Simulation summary

1. GeH3BCl5NSi (P2_1/m), at 2 GPa: GLLB-SC hole mass (harmonic mean over directions) 2.596 m_e
2. MgPb2Hg2Te5 (Imm2): r2SCAN meta-GGA hole mass (harmonic mean over directions) 0.623 m_e
3. Mg2Ge2As3P (C2): r2SCAN meta-GGA hole mass (harmonic mean over directions) 0.227 m_e
4. C7H6IN3O4S2 (P1): r2SCAN+D3(BJ) (remark: doubtful) hole mass (harmonic mean over directions) 4.050 m_e
5. C5FeSe5 (C2/c), -1% biaxial strain in the (100) plane: r2SCAN+rVV10 hole mass (harmonic mean over directions) 1.175 m_e
6. C10H4N2S2 (P-1), +1% biaxial strain in the (010) plane, other dimensions held: DFT-LDA (remark: doubtful) hole mass (harmonic mean over directions) 2.358 m_e
7. BaPtO3 (P6_3/mmc), on the lattice of BaNiO3: r2SCAN meta-GGA (remark: doubtful) hole mass (harmonic mean over directions) 0.732 m_e
8. Ge2N2O (Cmc2_1): DFT-LDA hole mass (harmonic mean over directions) 1.508 m_e